Calculated properties

| Compound | System | Theory | Result |
|---|---|---|---|
| free pair of neutral titanium and nickel atoms | lowest-lying electronic state obtained | scalar-relativistic r²SCAN | E(HOMO) at a distance of 0.5 Å -4.62 eV; E(HOMO) at a distance of 0.6 Å -3.89 eV; E(HOMO) at a distance of 0.7 Å -3.86 eV; E(HOMO) at a distance of 0.8 Å -3.96 eV; E(HOMO) at a distance of 0.9 Å -2.82 eV; E(HOMO) at a distance of 1 Å -3.24 eV |
| clean α-Al2O3(0001) surface | F atom (bonded to S, and to Al of the surface) of intact adsorbed SF6, adsorbate coverage of 0.73 per nm² | r²SCAN+rVV10 | bond distance R(F–S) 1.67 Å; distance from adsorbate F to the bonded surface Al atom 2.03 Å; vertical offset Δz from the highest non-H atom of the pre-adsorption surface 2.2 Å |